* amorphous InGaZnO4 of low density (5.53 g/cm³), In atom (neighbours O at 2.07, 2.08, 2.14, 2.17, 2.28 and 2.35 Å; nearest metal Zn at 2.90 Å; 3.81 Å from the defect) at interstitial H (charge 0; as H on metal; nearest metals Zn at 1.8 Å, In at 2.2 Å, In at 3.0 Å, Zn at 3.1 Å and Zn at 3.3 Å): LAK on r2SCAN geometries (remark: a learned potential made the glass; the structure isn't a minimum in HSE06; the isotropic part lacks core polarization; this form is never the stable one in HSE06) ¹¹⁵In hyperfine tensor average (A_xx + A_yy + A_zz)/3 -61.9 MHz, smallest-magnitude principal value of the ¹¹⁵In hyperfine tensor -60.6 MHz, principal ¹¹⁵In hyperfine coupling constant of intermediate magnitude -62.2 MHz, principal value of A(¹¹⁵In) with the largest magnitude -62.8 MHz